Simulation summary

freestanding HfO2 membrane with (110) faces and 12 cation layers, derived from the tetragonal P42/nmc polymorph, indexed on a 3.6 × 3.6 × 5.2 Å cell, bare by r2SCAN+rVV10 (remark: not checked against measurements; it may have no barrier to the lower form; only metastable) -> mean bond length in cation plane 1 from each surface, averaged over both sides 2.036 Å, mean bond length in cation plane 2 from each surface, averaged over both sides 2.109 Å, mean bond length in cation plane 3 from each surface, averaged over both sides 2.151 Å, mean bond length in cation plane 4 from each surface, averaged over both sides 2.155 Å, mean bond length in cation plane 5 from each surface, averaged over both sides 2.149 Å, mean bond length in cation plane 6 from each surface, averaged over both sides 2.144 Å
alpha-quartz SiO2 (P3221), Cd on Si's site, in its lowest form at each charge by DFT (r2SCAN) (remark: not checked against measurements) -> relaxation volume for q = -2, EF at the VBM 22.1 Å3, relaxation volume for q = -2, EF at the CBM -7.7 Å3, strain derivative of the defect formation energy, dE_f/dε, for biaxial tension in the (001) plane, q = -2, EF at the VBM -111 meV/%, minimum ∂E_form/∂ε over orientations, uniaxial tension along [100] with lateral relaxation, charge state -2, Fermi level at Ev -72 meV/%, maximum strain derivative of the defect formation energy over orientations, uniaxial tension along [100], charge state -2, Fermi level at the VBM 6 meV/%
the aqueous cleavage of the Si-N bond of Si(NH2)F2-N(SiH3)2 (a cluster model of silicon nitride) by water, 3 further explicit waters, in pure water, associative path by ωB97M-V/C-PCM//B3LYP-D4 (remark: this method missed its lab check; the change with temperature is unreliable; probably overstates the barrier, as another protonated group would leave first; ωB97M-V's Si-N barriers are far below those from measured etch rates) -> decadic logarithm of the Eyring–Polanyi rate per bond in s⁻¹ at 80 °C in neat water 4.9, decadic logarithm of the Eyring–Polanyi rate per bond in s⁻¹ at 160 °C in neat water 5.0
SiO2 on the polar faces of 4H-SiC (model 3), C dangling bond (backed by three Si) with added F (charge 0; at the interface at the C face (000-1) of 4H-SiC; nearest its centre are C at 0.7 Å, F at 0.7 Å and Si at 2.2 Å) in a stack by PBEsol on HSE06 geometries (remark: atoms' shifts narrowly missed their lab check; one small model of the interface) -> defect-induced O 1s BE shift in the initial-state approximation (one atom, 3.3 Å from the defect center) -0.09 eV, defect-induced O 1s BE shift in the initial-state approximation (one atom, 3.4 Å from the defect center) -0.14 eV, defect-induced C 1s BE shift in the initial-state approximation (one atom, 3.6 Å from the defect center) 0.05 eV, initial-state ΔBE(C 1s) due to the defect (avg. of 2 atoms, 3.7 Å from defect center) 0.08 eV
WCl5 adsorbed on the (0001) face of β-Si3N4 carrying 6.0 × 10¹⁴ cm⁻² OH and 6.0 × 10¹⁴ cm⁻² NH, coverage 0.67 per nm², intact by r2SCAN+rVV10 (remark: the surface is metastable, as it has a lower form; a bond of the surface opens) -> surface deformation energy 2.10 eV, adsorbate distortion energy 1.05 eV, interaction energy between the deformed adsorbate and the deformed surface -4.86 eV, nonlocal dispersion contribution to the adsorption energy -0.54 eV, ΔZPVE upon adsorption 0.03 eV, highest harmonic ν̃ of the adsorbate 392 1/cm
non-crystalline InGaZnO4, In atom (neighbours O at 2.12, 2.12, 2.13, 2.14 and 2.22 Å; nearest metal Zn at 3.12 Å; 5.06 Å from the defect) at an O vacancy holding one H (charge 0; as H on metal; the missing O was bonded to 2 In, 1 Ga and 1 Zn; nearest metals In at 1.9 Å, In at 2.1 Å, Zn at 2.2 Å, Ga at 3.3 Å and Ga at 3.4 Å) by HSE06 on r2SCAN geometries (remark: not checked against measurements; a learned potential made the glass; it may ionize in a larger cell; this method's Ga and In couplings were 30 to 70% too small in two measured radicals; the isotropic part lacks core polarization; this form is never the stable one in HSE06) -> isotropic ¹¹⁵In HFCC 96.0 MHz, smallest-magnitude principal value of the ¹¹⁵In hyperfine tensor 95.0 MHz, A_mid(¹¹⁵In) (hyperfine principal value of intermediate magnitude) 96.0 MHz, principal ¹¹⁵In hyperfine coupling constant of greatest magnitude 97.0 MHz
borosilicate glass (Si30B8O72 model, Si:B = 15:4), reaction B-O + HF → B-F + H-O of one molecule with one B-O bond, at one 1.37 Å bond picked for a low transition state, with the attacked B bonded to 3 O, and the leaving O to 1 B and 1 Si at an angle of 124° to the bond, with the molecule beside it, before it reacts by r2SCAN+rVV10 (remark: the glass is a bond-switching model) -> interatomic distance from the attacked B center to the leaving-group O 1.38 Å, separation between the B under attack and the incoming molecule's F 2.77 Å, d(F_molecule–H_transferred) 0.95 Å, distance between the leaving O and the transferred H 2.92 Å
the gas-phase dissociative electron attachment e⁻ + MoCl5(AsH3) → MoCl4(AsH3)⁻ + Cl by r2SCAN-D4//ωB97X-D3(BJ) (remark: not checked against measurements) -> thermochemical threshold at 0 K -0.58 eV
gaseous Mo(O)Me, name: methyloxomolybdenum by CCSD(T)//ωB97X-D3(BJ) (remark: not checked against measurements; a ground state's spin is unsure) -> adiabatic electron affinity EA_ad 1.14 eV, vertical electron detachment energy of the anion 1.11 eV
wurtzite ZnO with Ca on 4.17% of the cation sites, stress-free, one quasi-random Zn46Ca2O48 cell by DFT (LDA) (remark: not checked against measurements) -> kt2 (electromechanical coupling) 8.7 %
amorphous In-Ga-Zn oxide (In:Ga:Zn = 2:1:1), In atom (bonded to 5 O at 2.11 to 2.22 Å), defect-free, quenched sample 5 by HSE06 on r2SCAN geometries (remark: such values missed their lab check, which had only other elements; a learned potential made the glass) -> ¹¹⁵In C_Q -168 MHz
aqueous cleavage of the Si-O bond of SiF-O at a corner of the cube Si8O12, whose other corners bear H (a cluster model of SiO2) by H3PO4, 3 further explicit waters, etchant at 1 mol/L, associative path by LC-ωPBE-D3(BJ)/SMD//B3LYP-D4 (remark: this method missed its lab check) -> Δ‡G at 25 °C (greatest increase from the reactants or any preceding local minimum) 69.2 kJ/mol, log10 of the Eyring rate constant per bond (s⁻¹) at 25 °C and 1 M etchant 0.7
gas-phase ion-pair formation e⁻ + BMe(OEt) → B(OEt)⁺ + CH3⁻ + e⁻ by r2SCAN-D4//ωB97X-D3(BJ) (remark: not checked against measurements) -> thermochemical threshold at 0 K 11.13 eV
baddeleyite (ZrO2), V_Zr-mediated Ta_Zr diffusion, path: the lowest for long-range travel along one line, charge -3 by hybrid DFT (HSE06) (remark: not checked against measurements) -> migration energy 3.39 eV
polar orthorhombic (Pca21) Hf0.5Zr0.5O2 with La on 6.25% of the cation sites and F on 3.12% of the anion sites, stress-free, one quasi-random Hf15Zr15La2O62F2 cell by r2SCAN+rVV10 (remark: not checked against measurements) -> a 5.289 Å, b-axis length 5.084 Å, lattice parameter c 5.110 Å
amorphous AlN, one Ne atom, at one cell's lowest site, centred 2.47 Å from the nearest atom of the undisturbed glass, closest contact Ne to Al 2.52 Å, at rest by r2SCAN+rVV10 (remark: a learned potential made the glass) -> largest harmonic wavenumber of the guest species with the host immobilized 220 1/cm, 2nd highest harmonic frequency of the guest (host atoms fixed) 190 1/cm, 3rd highest harmonic frequency from the guest-only partial Hessian 140 1/cm
single Ag adatom on a MoS2 monolayer by HSE06+D3(BJ)//r2SCAN+rVV10 (remark: the same calculation in r2SCAN+rVV10 missed its lab check on metal adatoms) -> atomic adsorption energy with respect to the isolated atom (negative means binding) -0.851 eV
Si(111), with one H on each top Si atom, etch step (*Si)3SiH + H2O(g) → (*Si)2SiH(OH) + *SiH (H2O breaking the Si-Si back bond), 1.15 nm² cell by RPBE//r2SCAN+rVV10 (remark: r2SCAN+rVV10 missed its lab check on barriers) -> activation barrier relative to the adsorbed state 2.00 eV, energy of the TS referenced to the separated reactants 2.09 eV, activation barrier in the reverse direction 1.45 eV, Ea,overall (largest rise from any state to a later one) 2.09 eV
aqueous oxidation of the Ge-Ge bond of GeH2(GeH3)-GeH3 (a cluster model of germanium) by H2O2 with HF, 3 further explicit waters, etchant at 1 mol/L, its parts already together, one-step oxidation by r2SCAN-D4/SMD//B3LYP-D4 (remark: this method missed its lab check; the change with temperature is unreliable; B3LYP-D4 and ωB97M-V disagree, so the saddle may be misplaced; ωB97M-V's barriers for Ge and SiGe are far above those from measured etch rates) -> log10 k (Eyring, per bond, k in s⁻¹, 80 °C, 1 M preassociated etchant) -4.5
gaseous TaCl3(OSiH3), name: trichloro(siloxo)tantalum by ωB97M-V//ωB97X-D3(BJ) (remark: not checked against measurements; spin-contaminated) -> adiabatic electron affinity EA_ad 1.79 eV
one Ir atom on a free-standing 1H-WSe2 monolayer with an Se tetravacancy, two adjacent sites vacant in both the top and bottom faces by r2SCAN+rVV10 (remark: this method missed its lab check; the top is a crossing of two electronic states) -> transition-state energy relative to the isolated atom, for passage through the sheet -6.19 eV, saddle-point energy for Ir permeation through the sheet, relative to bulk Ir 1.40 eV, energy difference between the penetration transition state and an adatom on the pristine sheet, positive if the transition state is higher -3.63 eV
clean Cu(111), Ge atom (bonded to 3 Cu of the surface) of reacted GeH2 (split into Ge (on Cu) and 2 × H (on Cu)), coverage 1.14 per nm² by r2SCAN on r2SCAN+rVV10 geometries (remark: other products may be lower) -> Bader effective charge of germanium in the ground state 0.17 e, Bader charge on Ge in the core-hole state, including the charge of the hole -0.15 e, Bader electron gain ΔN of the adsorbate in response to core ionization (overestimates the transferred charge) 1.32
reaction Ru(acac)* + O* → Ru(CH3C(O)CHC(CH2)O)* + OH* on Ru(10-11), acac: acetylacetonate by harmonic transition-state theory on RPBE//rev-vdW-DF2 (remark: the barrier may be too low, as DFT didn't follow the whole path) -> log10 kb (s⁻¹ per site, unit coverages) at 300 °C 5.4
Ca-doped tetragonal (P42/nmc) Hf0.5Zr0.5O2 with Ca on 3.12% of cation sites and compensating vacancies on 1.56% of O sites, clamped to the polar phase's (111) plane at -2% biaxial strain, in its own lowest orientation, one quasi-random Zr16Hf15CaO63 cell by DFT (LDA) (remark: the same calculation in r2SCAN+rVV10 missed its lab check; the tetragonal cell is distorted, and is tetragonal only on average) -> ΔE vs. polar Pca21 film 1.5 meV per formula unit